First-principles data

optB88-vdW//rev-vdW-DF2 gives O–P bond cleavage in adsorbed PO on Mo(321), leaving O* and P* (remark: not checked against measurements) a ΔE of reaction with adsorbates at infinite separation of -1.47 eV.
r2SCAN on r2SCAN+rVV10 geometries predicts that the reaction Si-O + HCl → Si-Cl + H-O of one molecule with one Si-O bond in organosilicate glass (SiCOH) with two methyl groups to three Si (modelled as Si27C18O45H54) (lowest found in a search over such bonds) (remark: the same calculation in r2SCAN+rVV10 missed its lab check on reaction energies; the glass is a bond-switching model) has a reaction energy relative to the gas-phase molecule and the pristine glass (negative = exothermic) of -0.01 eV.
RPBE//rev-vdW-DF2 predicts that the reaction Ru(EtCp)* → Ru(cyclo[C(CHCH3)CHCHCHCH])* + H* on Al-terminated RuAl(100) (remark: this method puts whole depositions too far uphill) has a ΔE of reaction with adsorbates at infinite separation of 0.78 eV.
rev-vdW-DF2 predicts that the reaction Ru(acac)2(CO)2* → Ru(CH3C(O)CHC(CH2)O)(acac)(CO)2* + H* on Ru(0001) (acac: acetylacetonate) (remark: this method puts whole depositions too far uphill) has a ΔE of reaction with adsorbates at infinite separation of -1.63 eV.
r2SCAN+rVV10//rev-vdW-DF2 gives the elementary step AlH(CH3)2I* + TiI3* → Ti(CH3)I3* + AlH(CH3)I* on the Al-terminated (110) surface of γ-TiAl (remark: this method puts whole depositions too far uphill; an adsorbate has partly split; the slab's lower magnetic state isn't used) a ΔE of reaction with adsorbates at infinite separation of -0.24 eV.
r2SCAN+rVV10 predicts that the reaction Si2Cl6 → Si(SiCl3)Cl2* + Cl* at a full inhibitor layer of butanethiol (bound by BuSH → C4H9* + S* + ½ H2; 2.7 per nm²) on bare W(110) (1.48 nm² cell) (remark: not checked against measurements) has a reaction energy before product desorption, relative to the separated reactants of -0.09 eV.
rev-vdW-DF2 predicts that AlH3Cl(a) → AlH3(a) + Cl(a) on the Al-terminated (110) face of Al3Ta (remark: this method puts whole depositions too far uphill) has a ΔE of reaction with adsorbates at infinite separation of -0.04 eV.
r2SCAN+rVV10//rev-vdW-DF2 predicts that the reaction Ni(CH2CHCH2)(Cp)* + O* → Ni(CH2CHCH)(Cp)* + OH* on Ni(111) (remark: this method puts whole depositions too far uphill) has a ΔE of reaction with adsorbates at infinite separation of -1.82 eV.
RPBE//rev-vdW-DF2 gives cyclo[CH2CH2CH2CH2CH]* + * → cyclo[CH2CH2CH2CHCH]* + H* over Rh(111) (remark: not checked against measurements) a ΔE of reaction with adsorbates at infinite separation of -0.32 eV.
r2SCAN+rVV10//rev-vdW-DF2 predicts that PH_ads → H_ads + P_ads on tetragonal-phase MoSi2(112), Si-terminated (remark: not checked against measurements; the surface itself rearranges) has a ΔE of reaction with adsorbates at infinite separation of -0.86 eV.
HSE06-D3(BJ)//r2SCAN+rVV10 predicts that the reaction O-H* + AlEt3 → O-AlEt2* + C2H6 (first ligand exchange) on monoclinic HfO2(-111) with hydroxyl coverages of 2.3 OH/nm² (terminal) and 2.3 OH/nm² (bridging) (1.31 nm² cell) (remark: not checked against measurements; other bonds change too) has a reaction energy after desorption of the gaseous product, relative to the separated reactants of -3.27 eV and an energy of the adsorbed products relative to the separated reactants, before desorption of -2.66 eV.
ωB97M-V//r2SCAN+rVV10 gives the reaction Si-H* + Hf(MeCp)2Me2 → Si-Hf(MeCp)2Me* + CH4 (Hf(MeCp)2Me2 = dimethylbis(methylcyclopentadienyl)hafnium) on 2×1-reconstructed Si(100) with both atoms of each dimer terminated by one H apiece (1.18 nm² cell) (remark: not checked against measurements) a reaction energy before product desorption, relative to the separated reactants of -1.43 eV, an overall energy change of reaction from isolated reactants to isolated products of -1.22 eV and a ΔE_des (gaseous product) of 0.22 eV.
r2SCAN+rVV10//rev-vdW-DF2 predicts that the bond scission of adsorbed CH3CH that gives CH3C* and H* on copper (111) (remark: not checked against measurements) has a ΔE of reaction with adsorbates at infinite separation of 0.12 eV.
RPBE//r2SCAN+rVV10 gives the reaction Cl* + H* → HCl(g) (recombinative desorption) at neighbouring atoms of two dimers in one row (Si-Cl and Sn-H) on otherwise H-passivated Si(001)-2×1 surface (2.36 nm² cell) (remark: not checked against measurements) an energy of reaction to the separated products of 1.89 eV, a pre-desorption reaction energy (to adsorbed products) of 1.90 eV and a desorption energy of the volatile product of -0.01 eV.
r2SCAN+rVV10//rev-vdW-DF2 gives CH2CHCHCH2O* + O* → CH2CHCHCHO* + OH* on Ir(211) (remark: not checked against measurements) a ΔE of reaction with adsorbates at infinite separation of -0.53 eV.
rev-vdW-DF2//r2SCAN+rVV10 predicts that the reaction [C4H11N]* + MoO2Cl2 → [C4H11N]·MoO2Cl2 at a full inhibitor layer of butylamine (bound by BuNH2 → C4H11N*; 1.7 per nm²) on a-Si3N4 surface bearing 4.3 NH2 groups and 4.3 NH groups per nm² (1.16 nm² cell) (remark: not checked against measurements; its edge-sharing tetrahedra may be unusually reactive; one patch of a glass that a learned potential made; the slab has a lower form) has a reaction energy before product desorption, relative to the separated reactants of -1.34 eV and an overall energy change of reaction from isolated reactants to isolated products of -0.29 eV.
optB88-vdW//rev-vdW-DF2 predicts that CHCHCH* → C2H2* + CH* on Al/Rh-terminated RhAl(110) (remark: not checked against measurements) has a ΔE of reaction with adsorbates at infinite separation of 0.13 eV.
RPBE//r2SCAN+rVV10 gives the reaction aniline → C6H6N* + H* (by C-H scission) on pristine NiSi(010) in the Pnma setting, where b is the smallest lattice parameter (1.13 nm² cell) (remark: not checked against measurements; the slab has a lower form) a reaction energy before product desorption, relative to the separated reactants of -0.75 eV.
r2SCAN+rVV10//rev-vdW-DF2 predicts that the reaction AlFI* → AlI* + F* on Al/Ni-terminated NiAl(110) (remark: this method puts whole depositions too far uphill) has a ΔE of reaction with adsorbates at infinite separation of 0.84 eV.
ωB97M-V//r2SCAN+rVV10 gives the reaction O-H* + Hf(MeCp)2Me(OMe) → O-Hf(MeCp)2Me* + MeOH (Hf(MeCp)2Me(OMe) = methoxo(methyl)bis(methylcyclopentadienyl)hafnium) at a full inhibitor layer of butylphosphonic acid (bound by BuPO3H2 + OH* → PC4H10O3* + H2O; 3.4 per nm²) on amorphous SiO2 with 4.1 OH per nm² (1.45 nm² cell) (remark: not checked against measurements; a spectator ligand has slipped on or left its metal; one patch of a glass that a learned potential made; the slab has a lower form) a reaction energy before product desorption, relative to the separated reactants of 1.95 eV.
r2SCAN+rVV10 gives the reaction P-O + NH3 → P-NH2 + H-O of one molecule with one P-O bond in BPSG with an atomic ratio B:P:Si = 3:2:14 (modeled as Si28B6P4O75) (at one 1.58 Å bond picked for a low transition state and for a low product, with the attacked P bonded to 4 O, and the leaving O to 1 P and 1 Si at an angle of 122° to the bond) (remark: this method missed its lab check on reaction energies; the glass is a bond-switching model; other bonds change too) a reaction energy relative to the gas-phase molecule and the pristine glass (negative = exothermic) of -0.69 eV.
rev-vdW-DF2 predicts that the reaction SiH3Cl(a) → SiH2Cl(a) + H(a) on RhSi(011) in the MnP structure with Si termination (axes b < a < c) (remark: not checked against measurements) has a ΔE of reaction with adsorbates at infinite separation of -1.09 eV.
r2SCAN+rVV10//rev-vdW-DF2 gives the reaction Mo((CH3)3CNH)((CH3)3CN)(NH3)* → Mo((CH3)3CN)(NH3)* + (CH3)3CNH* on Mo/N-terminated β-Mo2N(001) (remark: this method puts whole depositions too far uphill; the program warned about an electronic state) a ΔE of reaction with adsorbates at infinite separation of 0.65 eV.
RPBE//rev-vdW-DF2 gives the reaction NiCl2* + SiI3* → NiCl* + SiClI3* on Si-terminated NiSi2(111) (remark: this method puts whole depositions too far uphill) a ΔE of reaction with adsorbates at infinite separation of 0.10 eV.